DFT results

- 3C-SiC (space group F-43m) doped with 1.5×10²¹ cm⁻³ Cd occupying 3.12% of the C sites, periodic charge-neutral doping, pristine r2SCAN lattice constants, SOC not included: DFT (r2SCAN) (remark: not checked against measurements; its carriers are neither clearly free nor bound) calculated mean energy of the lowest majority-spin impurity band in the gap (above the valence band edge) 1.57 eV, calculated bottom of the lowest majority-spin impurity band in the gap (above the valence band edge) 1.42 eV, calculated top of the lowest majority-spin impurity band in the gap (above the valence band edge) 1.89 eV, filling of the lowest majority-spin impurity band in the gap 100 %, share on Cd of the lowest majority-spin impurity band in the gap 27 %, share on Cd's neighbors of the lowest majority-spin impurity band in the gap 28 %
- 4H-SiC (P63mc) with Cd on 2.78% of the C sites (1.3×10²¹ cm⁻³), periodic array of neutral dopants, site beside 4 Si (hexagonal), at the undoped r2SCAN lattice, site symmetry 3m, no spin-orbit coupling: LAK on r2SCAN geometries (remark: not checked against measurements; another form is close in energy, and other methods may prefer it) calculated mean energy of the lowest majority-spin impurity band in the gap (above the valence band edge) 1.79 eV, calculated bottom of the lowest majority-spin impurity band in the gap (above the valence band edge) 1.67 eV, calculated top of the lowest majority-spin impurity band in the gap (above the valence band edge) 1.85 eV, filling of the lowest majority-spin impurity band in the gap 100 %, share on Cd of the lowest majority-spin impurity band in the gap 30 %, share on Cd's neighbors of the lowest majority-spin impurity band in the gap 30 %
- AlN:C (P6_3mc, N_C = 6.7×10²⁰ cm⁻³, substitutional on 1.39% of the Al sublattice), periodic charge-neutral dopants, lattice of the undoped crystal from r2SCAN, site point group m, no spin-orbit coupling: TASK on r2SCAN geometries (remark: not checked against measurements; another form is close in energy, and other methods may prefer it) calculated mean energy of the lowest majority-spin impurity band in the gap (above the valence band edge) 0.96 eV, calculated bottom of the lowest majority-spin impurity band in the gap (above the valence band edge) 0.95 eV, calculated top of the lowest majority-spin impurity band in the gap (above the valence band edge) 0.98 eV, filling of the lowest majority-spin impurity band in the gap 100 %, share on C of the lowest majority-spin impurity band in the gap 0.0 %, share on C's neighbors of the lowest majority-spin impurity band in the gap 69 %